DFT results

With rev-vdW-DF2, we obtain for conversion of surface-bound cyclo[C(CH2)CHCHCHCH] to cyclo[C(CH)CHCHCHCH] by O adatoms, with OH* as co-product, on Ru(0001) a length of the breaking C-H bond in the transition state of 1.51 angstrom, a H-O separation at the saddle point for the nascent bond of 1.24 angstrom, a TS imaginary mode frequency with a frozen slab (absolute value) of 1522 1/cm, a q_ads(TS), net Bader charge of -1.25 e and a ZPE correction to E_a,fwd of -0.19 eV. Calculations on the decomposition of adsorbed CHC to adsorbed C2 and adsorbed H on the nitrogen-terminated (10-11) face of ε-TaN with rev-vdW-DF2 yield a length of the breaking C-H bond in the transition state of 1.67 angstrom, a TS imaginary mode frequency with a frozen slab (absolute value) of 897 1/cm, a q_ads(TS), net Bader charge of -1.62 e and a ZPE correction to E_a,fwd of -0.13 eV. With rev-vdW-DF2, we obtain for the reaction CHNC* → CNC* + H* on Co(0001) a length of the breaking C-H bond in the transition state of 1.68 angstrom, a TS imaginary mode frequency with a frozen slab (absolute value) of 757 1/cm, a q_ads(TS), net Bader charge of -1.04 e and a ZPE correction to E_a,fwd of -0.14 eV. Calculations on the reaction CH2C(O)CC(CH)O* → CH2C(O)CC(C)O* + H* on Mo(110) with rev-vdW-DF2 yield a length of the breaking C-H bond in the transition state of 1.52 angstrom, a TS imaginary mode frequency with a frozen slab (absolute value) of 1083 1/cm, a q_ads(TS), net Bader charge of -2.73 e and a ZPE correction to E_a,fwd of -0.09 eV.